Calculations on a neutral vacancy on the Hf sublattice in HfZr$_2$TiN$_2$ (Amm2, no. 38) (24-atom cell, from the pure elements) with GGA-PBE yield a formation energy of 3.3 eV. With GGA-PBE, we obtain for NiAgAl$_2$ (C2/m, no. 12) a density of states within about 0.2 eV of the Fermi level of 0.382 states/eV per atom and a mean Fermi velocity of 6.722 10⁵ m/s. With DFT-LDA, we obtain for I-site Cl (next to 3 Mn) in MnPbI4 (R-3m) (1/16 substitution) (remark: doubtful: it includes the strain energy of another functional's geometry) a substitution energy of -0.4 eV. With vdW-DF, we obtain for Ge$_7$C (Cm, no. 8) a formation energy of 0.3 eV per atom. Calculations on Mg$_4$I$_7$Br (P3m1, no. 156) with PBE+D3(BJ) yield a mean electron effective mass of 0.57 electron masses. With MACE-MPA-0 (machine-learned potential), we obtain for Ca$_2$SeO (P4/mmm, no. 123) a volume of 21 Å³ per atom. Calculations on an ultrathin sheet of BaSnPCl (R3m, no. 160) (4 layers) with rev-vdW-DF2 (remark: doubtful) yield a work function of 3.6 eV. With r²SCAN, we obtain for an ultrathin sheet of 2H-molybdenum ditelluride (P6$_3$/mmc, no. 194) (2 layers) (remark: doubtful) a hole mass (harmonic mean over directions) of 0.657 m_e.